Simulation summary

Co2YB2 (space group I4/mmm, No. 139), no grain boundaries, completely diffuse surface scattering, orientation average by RPBE + a Boltzmann size-effect model (remark: not checked against measurements; its bulk resistivity comes from a calculation that missed its lab check) → 295 K resistivity of a square nanowire, 5 nm × 5 nm cross-section 45.6 μΩ-cm, 295 K resistivity of a square nanowire, 10 nm × 10 nm cross-section 29.1 μΩ-cm, 295 K resistivity of a square nanowire, 20 nm × 20 nm cross-section 20.9 μΩ-cm, 295 K resistivity of a square nanowire, 50 nm × 50 nm cross-section 16.2 μΩ-cm
reaction SiN* → N* + Si* on Si-terminated TaSi2(10-12) by rev-vdW-DF2 (remark: not checked against measurements; the surface itself rearranges) → reaction energy with each species adsorbed separately 0.27 eV